With DFT-PBEsol, we obtain for AlNbO4 [I-4m2] a V/N of 11.4 Å^3/atom.